r2SCAN+U gives Mn5Fe(PO4)6 (space group P1) an electrons per atom (filled shells, O 2p) of 5.1 and a band centre from the valence band top (filled shells, O 2p) of -3.79 eV. r2SCAN+rVV10 shifted to the HSE06 gap gives Cs₂SrCd₂S₄ (space group C2/m, no. 12) a refractive index at long wavelengths of 2.09, an electronic permittivity of 4.37, a refractive index at 589 nm of 2.18, a birefringence at long wavelengths of 0.060, a birefringence at 589 nm of 0.068 and a Abbe number of 15. r2SCAN meta-GGA gives Ba₂Zn₃In (space group Fmmm, no. 69) a nearest neighbours (Zn–Zn) of 2.67 Å, a nearest neighbours (Zn–In) of 2.73 Å and a nearest neighbours (Ba–Zn) of 3.48 Å. r2SCAN meta-GGA gives SrCaAg (space group Cmcm, no. 63) (remark: metallic, and in good metals electrons carry most of the heat) a bulk over shear modulus of 2.03, a longitudinal sound speed of 3.24 km/s, a transverse sound speed of 1.76 km/s, a mean sound speed of 1.97 km/s, a Debye temperature of 181 K and a minimum lattice thermal conductivity of 0.36 W/(m K). r2SCAN+rVV10 gives C14H14Mn2N2O16P2 (space group P-1) an electrons per atom (filled shells, N 2p) of 2.9, a band centre from the valence band top (filled shells, N 2p) of -7.55 eV, an electrons per atom (filled shells, H 1s) of 0.5, a band centre from the valence band top (filled shells, H 1s) of -8.03 eV, an electrons per atom (filled shells, Mn 3d) of 5.2 and a band centre from the valence band top (filled shells, Mn 3d) of -1.58 eV. r2SCAN+rVV10 gives CsLiGa₂I₈ (space group R3̄, no. 148) a quadrupole coupling size (Li) of 0.0064 MHz, a highest NQR line (Li) of 0.0032 MHz, a field gradient Vzz (Ga) of -0.67 ×10²¹ V/m², a field gradient's asymmetry (Ga) of 0.00, a quadrupole coupling size (Ga) of 2.76 MHz and a highest NQR line (Ga) of 1.38 MHz. r2SCAN+rVV10 gives Na₅AtBr₄ (space group C2/m, no. 12) a mean Bader basin volume (Na) of 9.8 Å³, a mean Bader basin volume (At) of 54.6 Å³ and a mean Bader basin volume (Br) of 43.4 Å³. r2SCAN meta-GGA predicts that MgAg2Ge (space group P4/mmm) has a states at the Fermi level per eV per atom of its element (Ag 4d) of 0.053, a states at the Fermi level per eV per atom of its element (Ge 4s) of 0.041 and a states at the Fermi level per eV per atom of its element (Ge 4p) of 0.64.